We ran r2SCAN on the cubic TaRu3 (111) surface [Pm-3m] (outermost layer TaRu3, subsurface TaRu3) and found that its work function is 4.72 eV. We ran r2SCAN with HSE06 band edges on the point defect O_P in triclinic ruthenium tetraphosphide (site 2i at 0.27 0.43 0.45) and found that its unpaired electrons (charge +1) is 0.00, its unpaired electrons (charge 0) is 1 and its unpaired electrons (charge -1) is 0.00. We ran r2SCAN on the monoclinic Sr3IrO6 (10-1) surface [P21/c] (outermost layer O, subsurface O) and found that its surface energy is 1.18 J/m2. When a random substitutional alloy of GaSb0.933N0.067 [F-43m] is calculated with r2SCAN+rVV10, the mixing energy is 78.3 meV/atom, the interaction parameter is 2.517 eV per shared site, the density is 5.69 g/cm³ and the volume above Vegard's law is -0.2 %. When the (100) surface of Sc2PtZn [Fm-3m] (ending in PtZn over 2 Sc) is calculated with r2SCAN, the work function is 4.22 eV. When monoclinic MoSi2O6 [C2/c] is calculated with r2SCAN+U, the volume is 12.3 Å³/atom. When the (0001) surface of SrRuO3 [R-3c] (ending in SrO3 over Ru and, on the other side, ending in Ru over SrO3) is calculated with r2SCAN, the mean surface energy is 1.54 J/m² and the mean tensile surface stress averaged over directions is -1.4 N/m. When a (201) slab of tetragonal Bi2MgO6 (magnesium bismuthate) [P42/mnm] (outermost layer O, subsurface Bi, O, O and Mg, from the bulk band edges) is calculated with r2SCAN, the electron affinity is 6.29 eV. When a Sn_Ga-Zr_Ga pair in monoclinic gallium oxide is calculated with HSE06, the binding energy (positive if they attract) (Sn_Ga(+1) + Zr_Ga(+1) → Sn_Ga–Zr_Ga(+2)) is -0.41 eV. When As on N's site next to interstitial N in wurtzite GaN [P63mc] is calculated with r2SCAN (remark: As_N–N_i(-1) is lower with its parts further apart), the transition level above valence band (0/-1) is 2.23 eV. We ran PBE0 on C on O's site next to Si on Al's site in alpha-Al2O3 [R-3c] and found that its transition level above valence band (+3/+2) is 2.64 eV, its transition level above valence band (+2/+1) is 2.83 eV, its transition level above valence band (+1/0) is 3.47 eV, its transition level above valence band (0/-1) is 5.16 eV and its transition level above valence band (-1/-3) is 7.94 eV. We ran r2SCAN on the rhombohedral BaCa6O(PO4)4 (01-12) surface [R-3m] (outermost layer half a plane of BaO, subsurface 2 O, from the bulk band edges) and found that its electron affinity is -0.02 eV.